DFT-HSE06 predicts that NbAg4 (I4/m) has a lowest optical phonon frequency at Γ (imaginary shown as negative) of 112.0 1/cm. rVV10 gives C8H16N2O8S2 (P-1) (remark: doubtful: the cell isn't fully relaxed) a lowest optical phonon frequency at Γ (imaginary shown as negative) of 36.76 1/cm. SevenNet-0 (machine-learned potential) predicts that La2Ag3Au (Pmm2) has a lowest optical phonon frequency at Γ (imaginary shown as negative) of 37.04 1/cm. DFT-PBEsol predicts that MgLi2SiS2Se2 (C2) has a lowest optical phonon frequency at Γ (imaginary shown as negative) of 80.14 1/cm, an average ε∞ of 4.738 and a mean long-wavelength refractive index of 2.177. MACE-MPA-0 (machine-learned potential) predicts that Au4Zn4Ge (I4/mmm) has a lowest optical phonon frequency at Γ (imaginary shown as negative) of -36.82 1/cm. PET-MAD-S 1.6 (machine-learned potential) predicts that Pb2Ge3Se5 (R-3m) has a lowest optical phonon frequency at Γ (imaginary shown as negative) of -79.65 1/cm. SevenNet-l3i5 (machine-learned potential) predicts that NiAgIn4 (P4/mmm) has a lowest optical phonon frequency at Γ (imaginary shown as negative) of 52.82 1/cm. SevenNet-l3i5 (machine-learned potential) gives Ag3SnTe4 (Pmn21) a lowest optical phonon frequency at Γ (imaginary shown as negative) of 19.99 1/cm. PET-MAD-S 1.6+D3(BJ) (machine-learned potential) predicts that BaLaTe2F (P4/nmm) has a lowest optical phonon frequency at Γ (imaginary shown as negative) of 26.89 1/cm. PET-OMat-S (machine-learned potential) gives HfZrMo2N4 (R3m) a lowest optical phonon frequency at Γ (imaginary shown as negative) of 80.94 1/cm. PET-OMat-S (machine-learned potential) gives Li2Cu2CrTe4 (C2/m) a lowest optical phonon frequency at Γ (imaginary shown as negative) of 52.73 1/cm. PET-OMat-S (machine-learned potential) gives Sc3CoGaAl2SnGe (Ima2) a lowest optical phonon frequency at Γ (imaginary shown as negative) of 96.90 1/cm. vdW-DF-C09 predicts that ordered Hf0.5Zr0.5B (P4/mmm) has a lowest optical phonon frequency at Γ (imaginary shown as negative) of 142.0 1/cm. MACE-MPA-0 (machine-learned potential) gives Y3PtAg2 (P4/mmm) a lowest optical phonon frequency at Γ (imaginary shown as negative) of 49.25 1/cm. SevenNet-0 (machine-learned potential) gives VFePdNi (P2/m) a lowest optical phonon frequency at Γ (imaginary shown as negative) of 35.44 1/cm. MACE-MPA-0 (machine-learned potential) predicts that Y2NiZnO6 (R-3) has a lowest optical phonon frequency at Γ (imaginary shown as negative) of 91.59 1/cm.